Ba2NiTe4O10Cl2 (space group P-1) by DSH => calculated widest gap near the Fermi level 6.077 eV, calculated gap between filled and empty levels 6.077 eV, largest spin moment on one atom 1.819 μB
As<sub>3</sub>GaIn<sub>2</sub> (space group P2<sub>1</sub>), neutral gallium-on-indium antisite defect (Ga<sub>In</sub>) (site 2 of 2), 24-atom cell by HISS => calculated widest gap near the Fermi level 0.822 eV, calculated gap between filled and empty levels 0.822 eV
Na2AcYS4 (space group P2/m), neutral Ac vacancy, 32-atom cell by r²SCAN50 => calculated widest gap near the Fermi level 2.173 eV, calculated gap between filled and empty levels 0.000 eV, net spin moment of the cell 3 μB, largest spin moment on one atom 0.440 μB
Ga5Al3P5As3 (space group P1), neutral Al-on-Ga antisite (site 4 of 5), 32-atom cell by HSE06 => calculated widest gap near the Fermi level 1.155 eV, calculated gap between filled and empty levels 1.155 eV
LaGe2TaO8 (space group I-4), Y substituting for La, 1 in 4 by r²SCAN => calculated widest gap near the Fermi level 3.730 eV, calculated gap between filled and empty levels 3.730 eV
beta-O<sub>2</sub>Se (space group Pmc2<sub>1</sub>), vanadium replacing selenium (site 2 of 2), 1 in 8 by HSE06 => calculated widest gap near the Fermi level 3.801 eV, calculated gap between filled and empty levels 3.801 eV, net spin moment of the cell 1 μB, largest spin moment on one atom 1.060 μB
KH4MnO2Cl3 (space group P-1), F substituting for O (site 2 of 2), 1 in 8 by r²SCAN50 => calculated widest gap near the Fermi level 4.584 eV, calculated gap between filled and empty levels 2.827 eV, net spin moment of the cell 19 μB, largest spin moment on one atom 4.503 μB
ordered Sc<sub>0.75</sub>In<sub>0.25</sub>N (space group Cmmm), yttrium replacing scandium (Y<sub>Sc</sub>) (site 3 of 3), 1 in 12 by HSE06 => calculated widest gap near the Fermi level 1.806 eV, calculated gap between filled and empty levels 1.806 eV
3R-CuInO<sub>2</sub>, calcium replacing indium (Ca<sub>In</sub>), 1 in 7 by r²SCAN => calculated widest gap near the Fermi level 0.931 eV, calculated gap between filled and empty levels 0.000 eV
GaIn<sub>2</sub>N<sub>3</sub> (space group Cc), lead replacing gallium (Pb<sub>Ga</sub>), 1 in 6 by r²SCAN => calculated widest gap near the Fermi level 0.262 eV, calculated gap between filled and empty levels 0.000 eV
LuAG (Al<sub>5</sub>Lu<sub>3</sub>O<sub>12</sub>), yttrium replacing lutetium (Y<sub>Lu</sub>), 1 in 12 by DD-RSH-CAM => calculated widest gap near the Fermi level 8.399 eV, calculated gap between filled and empty levels 8.399 eV; vs measured: undoped Al5Lu3O12 (garnet, Ia-3d): band gap = 7.0 eV
AlGa<sub>3</sub>In<sub>3</sub>Sb<sub>7</sub> (space group Cm) by r²SCANh => calculated widest gap near the Fermi level 0.389 eV, calculated gap between filled and empty levels 0.389 eV
pyrochlore Lu<sub>2</sub>O<sub>7</sub>Sn<sub>2</sub>, titanium replacing lutetium (Ti<sub>Lu</sub>), 1 in 8 by HSE03 (remark: doubtful) => calculated widest gap near the Fermi level 2.183 eV
AgAu<sub>2</sub>CsSe<sub>2</sub> (space group C2/m) by HSE06 => calculated widest gap near the Fermi level 2.337 eV, calculated gap between filled and empty levels 2.337 eV
ordered MgPbS<sub>1.75</sub>Se<sub>0.25</sub> (space group C2/m) by LDA => calculated widest gap near the Fermi level 0.519 eV, calculated gap between filled and empty levels 0.519 eV
triclinic CaGe<sub>2</sub>O<sub>5</sub> by r²SCAN0 => calculated widest gap near the Fermi level 6.075 eV, calculated gap between filled and empty levels 6.075 eV
stannite Cu2CdSnS4 (space group I-42m), Lu substituting for Sn, 1 in 4 by PBEsol+U => calculated widest gap near the Fermi level 0.434 eV, calculated gap between filled and empty levels 0.000 eV; vs measured: undoped Cu2CdSnS4 (stannite, I-42m): band gap = 1.29 eV (direct)
CaS<sub>4</sub>Sb<sub>2</sub> (space group P1) by GW (G0W0 from PBEsol) => calculated widest gap near the Fermi level 1.704 eV, calculated gap between filled and empty levels 1.704 eV
stannite Cu<sub>2</sub>HgSiTe<sub>4</sub> (space group I-42m) by HSE06 => calculated widest gap near the Fermi level 0.914 eV, calculated gap between filled and empty levels 0.914 eV
CuRhF6 (space group R-3) by M06-SX => calculated widest gap near the Fermi level 3.314 eV, calculated gap between filled and empty levels 1.486 eV, largest spin moment on one atom 1.188 μB
two-layer pseudowollastonite (CaO<sub>3</sub>Si) (space group C2/c), copper replacing calcium (Cu<sub>Ca</sub>) (site 2 of 2), 1 in 6 by HSE06 (remark: doubtful) => calculated widest gap near the Fermi level 3.847 eV
ordered Ga<sub>0.5</sub>Al<sub>0.5</sub>As (space group P1), tellurium replacing arsenic (Te<sub>As</sub>) (site 1 of 6), 1 in 12 by AM05 => calculated widest gap near the Fermi level 0.866 eV, calculated gap between filled and empty levels 0.000 eV
Sr3Ti2SnO9 (space group P-3m1), neutral O vacancy (next to 2 Ti), 30-atom cell by r²SCAN => calculated widest gap near the Fermi level 1.916 eV, calculated gap between filled and empty levels 0.000 eV
WO3 (space group P-421m) by HSEsol => calculated widest gap near the Fermi level 2.191 eV, calculated gap between filled and empty levels 2.191 eV; vs measured: WO3 (P21/c): band gap = 2.7 eV (indirect)